Within HSE06 on r2SCAN geometries, a Zn atom (neighbours O at 1.96, 2.04, 2.08 and 2.09 Å; H at 1.73 Å; nearest metal Zn at 2.60 Å; 1.73 Å from the defect) at interstitial H (charge -1; as H on metal; nearest metals Zn at 1.7 Å, Zn at 1.7 Å, Zn at 1.8 Å, Zn at 2.8 Å and In at 3.2 Å) in amorphous indium zinc oxide with an atomic In:Zn ratio of 1:2 (remark: such values missed their lab check; a learned potential made the glass; it may ionize in a larger cell; usually not the lowest form at this charge) is found to have a quadrupole coupling C_Q of ⁶⁷Zn of 19.4 MHz and a field-gradient asymmetry η of 0.88.
Within r2SCAN + T-matrix and Boltzmann transport, In on Al's site in wurtzite AlN in P63mc (neutral, 1e20 defects/cm³) (remark: this method missed its lab check) is found to have a mean phonon-defect scattering rate from the force-constant change alone (2 THz) of 0.077 ns⁻¹, a mean phonon-defect scattering rate from the force-constant change alone (3 THz) of 0.49 ns⁻¹, a mean phonon-defect scattering rate from the force-constant change alone (4 THz) of 2.1 ns⁻¹, a mean phonon-defect scattering rate from the force-constant change alone (6 THz) of 39 ns⁻¹, a mean phonon-defect scattering rate from the force-constant change alone (8 THz) of 61 ns⁻¹ and a mean phonon-defect scattering rate from the force-constant change alone (12 THz) of 21 ns⁻¹.
Within PBE0-D3(BJ)//ωB97X-D3(BJ), the gas-phase dissociative ionization e⁻ + GeMeCl3 → GeMeCl2 + Cl⁺ + 2 e⁻ (remark: not checked against measurements) is found to have a thermochemical threshold energy at 0 K of 16.94 eV.
Within r2SCAN+rVV10, a slab model of the tetragonal ZrO2 (112) surface (P42/nmc, free-standing, 5 cation layers) (indexed with a = 3.6 Å, b = 3.6 Å, c = 5.2 Å, no adsorbates, symmetry imposed) (remark: the same calculation in HSE06 missed its lab check; keeps its phase only while its symmetry is held; the k-mesh can miss a band edge) is found to have an ionisation energy (from the bulk band edge, mean of both faces) of 6.54 eV.
The B_i defect in cubic diamond (C) (charge state +1, Cs symmetry, close to C2v) was studied in HSE06 at r2SCAN's lattice (remark: the structure may be metastable in r2SCAN), where its bond length B-C (the shortest at the defect) equals 1.323 Å.
non-polar orthorhombic (Pbcn) HfO2 with Be on 3.12% of the cation sites and compensating vacancies on 1.56% of the O sites (stress-free, one quasi-random Hf31BeO63 cell) was studied in HSE06 on r2SCAN+rVV10 geometries (remark: not checked against measurements), where its energy relative to the polar Pca21 phase equals 0.5 meV per formula unit.
Within PBE0-D3(BJ), gaseous BF3(CO) is found to have a B-F distance (centre to ligand) of 1.313 Å, a B-C distance (centre to ligand) of 2.788 Å, an intrinsic atomic orbital charge on the central B of 1.03 e and a Bader charge on the central B of 2.48 e.
Within r2SCAN+rVV10, a surface Si atom (bonded to 3 N, and to S of the adsorbate; 0.3 Å below the adsorbate-free surface's top heavy atom) beside intact adsorbed H2S on bare β-Si3N4(0001) (coverage 0.67 per nm²) (remark: the surface is metastable, as it has a lower form; at best metastable, as a reacted form is lower) is found to have a shortest bond length Si-N of 1.62 Å, a longest bond length Si-N of 1.79 Å and a bond length Si-S (to the adsorbate) of 2.31 Å.
Within HSE06 on r2SCAN geometries, an O atom (bonded to 1 In, 1 Ga and 1 Zn; 1.73 Å from the defect) at interstitial H (charge -1; as a hydroxyl; nearest metals Zn at 2.3 Å, Ga at 2.3 Å, In at 2.6 Å, Ga at 2.7 Å and Ga at 3.2 Å) in amorphous InGaZnO4 (remark: such values missed their lab check; a learned potential made the glass; it may ionize in a larger cell; metals trap two of the electrons, and in HSE06 such forms are almost never as stable as charge +1; includes a lasting rearrangement of the glass; the sign means little, as η is near 1) is found to have a quadrupole coupling C_Q of ¹⁷O of -4.42 MHz.
Within PBEsol at r2SCAN's lattice, Mg on Zn's site in wurtzite ZnO in P63mc (charge 0, C3v symmetry, local vibrational mode: the 2nd highest of 2, in a phonon gap) (remark: its lab check passed, but had no case like this) is found to have a harmonic wavenumber of 298 cm-1.
the homogeneous gas-phase protolytic reaction between HfF4 and HCl producing HfClF3 and HF was studied in transition-state theory with Eckart tunneling on ωB97M-V//ωB97X-D3(BJ) (remark: this method missed its lab check on rates), where its log10 of the reaction probability per collision (100 °C, high-pressure limit) equals -5.1, its log10 of the reaction probability per collision (200 °C, high-pressure limit) equals -4.8, its log10 of the reaction probability per collision (300 °C, high-pressure limit) equals -4.5 and its log10 of the reaction probability per collision (400 °C, high-pressure limit) equals -4.3.
gaseous Hf(OiPr)2 (name: diisopropoxohafnium) was studied in ωB97M-V//ωB97X-D3(BJ), where its ground-state spin multiplicity equals 1.